DFT results

crystal; system; theory; remark; intrinsic coercive field from the maximum slope of the switching path, forward [MV/cm]; backward intrinsic coercive field (maximum-slope estimate from the switching path) [MV/cm]
polar orthorhombic (Pca21) ZrO2 with In on 6.25% of the cation sites and compensating vacancies on 1.56% of the O sites; (111) layer under equibiaxial strain of +2%, one Zr30In2O63 special quasi-random cell, domain-wall-free polarization reversal through the tetragonal phase; r²SCAN+rVV10; "this method missed its lab check; probably an upper bound; real films switch at far lower fields"; 6.2; 7.2
wurtzite GaN with Mg on 16.7% of the cation sites and Si on 16.7% of the cation sites; (0001) film at -2% biaxial strain, one quasi-random Ga32Mg8Si8N48 cell, uniform polarization reversal through the layered hexagonal structure; LDA; "the same calculation in r2SCAN+rVV10 missed its lab check; real films switch at far lower fields"; 52.7; 52.6
polar orthorhombic (Pca21) ZrO2 with Zn on 3.12% of the cation sites and compensating vacancies on 1.56% of the O sites; (001) epitaxial film, biaxial strain of 0%, alloy modelled by one Zr31ZnO63 SQS, spatially uniform switching where the spacer layers turn polar and the polar layers turn into spacers; r²SCAN+rVV10; "this method missed its lab check; real films switch at far lower fields"; 8.4; 6.4
ZrO2:(Y,V) in the polar Pca2₁ phase, on 3.12% and 3.12% of cation sites respectively; σ = 0, one Zr30YVO64 SQS supercell, coherent polarization reversal with polar/spacer layer exchange; r2SCAN; "the same calculation in r2SCAN+rVV10 missed its lab check; real films switch at far lower fields"; 7.3; 7.9
polar orthorhombic (Pca21) ZrO2 with Y on 3.12% of the cation sites and Cl on 1.56% of the anion sites; stress-free, one quasi-random Zr31YO63Cl cell, uniform polarization reversal through the tetragonal structure; LDA; "the same calculation in r2SCAN+rVV10 missed its lab check; real films switch at far lower fields"; 11.2; 10.6
polar orthorhombic (Pca21) ZrO2 with La on 6.25% of the cation sites and Ta on 6.25% of the cation sites; (001) film at -2% biaxial strain, one quasi-random Zr28La2Ta2O64 cell, uniform polarization reversal through the tetragonal structure; r2SCAN; "the same calculation in r2SCAN+rVV10 missed its lab check; real films switch at far lower fields"; 7.7; 8.5
HfO2:(Sr,Mo) in the polar Pca2₁ phase, on 3.12% and 3.12% of cation sites respectively; zero stress, single Hf30SrMoO64 SQS, homogeneous polarization switching via the tetragonal phase; r²SCAN+rVV10; "this method missed its lab check; real films switch at far lower fields"; 14.0; 12.8
Hf0.5Zr0.5O2 in the polar orthorhombic Pca2_1 phase; (101) epitaxial film, biaxial strain of -2%, alloy modelled by one Hf16Zr16O64 SQS, spatially uniform switching where the spacer layers turn polar and the polar layers turn into spacers; r2SCAN; "the same calculation in r2SCAN+rVV10 missed its lab check; real films switch at far lower fields"; 10.7; 10.0